Calculated properties

formula	case	theory	ionization potential (IP) [eV]	expt.
zinc-blende gallium(III) arsenide(110) surface	8.1 Å slab	r2SCAN+D3(BJ)+SOC	5.21	ionisation energy = 5.49 eV ((110) face, photothreshold)
chalcopyrite lithium indium telluride(110) surface	9.2 Å slab	rev-vdW-DF2	5.74	-